Calculated properties

At the r2SCAN+rVV10 level, initially unpassivated aluminum (111) surface with sulfur adsorbed to an areal density of 7.3 atoms/nm² (simulation cell with a 0.83 nm² cross-section parallel to the surface) (remark: a rebuilt layer, which a real surface needn't reach) shows a broken back-bond count per simulation cell of 12.
At the r2SCAN+rVV10 level, Ge(111), with one H on each top Ge atom, after replacing 0.8 H per nm² by I (1.25 nm² cell) shows a broken back-bond count per simulation cell of 0.0.
At the r2SCAN+rVV10 level, initially unpassivated ruthenium (0001) surface with oxygen adsorbed to an areal density of 7.9 atoms/nm² (simulation cell with a 0.76 nm² cross-section parallel to the surface) shows a broken back-bond count per simulation cell of 0.0.
According to r2SCAN+rVV10, Si(111):Cl (one Cl atop each top-layer Si atom) at an added Cl coverage of 3.5 per nm² (simulation cell with a 1.15 nm² cross-section parallel to the surface) (remark: a rebuilt layer, which a real surface needn't reach) has a broken back-bond count per simulation cell of 3.